amorphous SiO2 with a surface OH concentration of 4.1 × 10¹⁴ cm⁻², etch step (*O)3Si(OH) + HF(g) + H2O(g) → (*O)2SiF(OH) + *OH + H2O(g) (HF breaking the Si-O back bond, with H2O as the proton's relay), initial first coordination shell of one Si: four O neighbors at 1.59, 1.61, 1.64, 1.65 Å, in-plane cell area 1.45 nm² / rev-vdW-DF2//r²SCAN+rVV10 (remark: not checked against measurements; a better way to the gas may need less; one patch of a glass that a learned potential made; one site of one small amorphous model; the surface is metastable, as it has a lower form) / desorption energy of the volatile product 0.75 eV
Si(111) with one H on each top Si atom, etch step (*Si)GeBr3 + Br(g) → *Si• + GeBr4(g) (Br• breaking the last Ge-Si back bond, from the Ge side), surface unit cell of 1.15 nm² / RPBE//r²SCAN+rVV10 (remark: not checked against measurements) / desorption energy of the volatile product -0.26 eV
aminated (001) monoclinic HfO2 covered by 3.8 bridging NH2 and 3.8 bridging OH per square nanometre, etch step *Hf + *NH2 + HI(g) → *Hf-I + NH3(g) (HI turning NH2 into NH3), surface unit cell of 1.06 nm² / RPBE//r²SCAN+rVV10 (remark: not checked against measurements; a better way to the gas may need less; the surface is metastable, as it has a lower form) / desorption energy of the volatile product 0.24 eV
otherwise clean pseudomorphic Si0.5Ge0.5(001)-2×1 on Si (−2.0% in-plane strain), reaction H* + H* → H2(g) (recombinative desorption) at neighbouring atoms of two dimers in one row (Si-H and Ge-H), surface cell area 2.36 nm² / rev-vdW-DF2//r²SCAN+rVV10 (remark: not checked against measurements; includes a rearrangement after desorption; one random arrangement of the alloy) / desorption energy of the gas-phase product -0.20 eV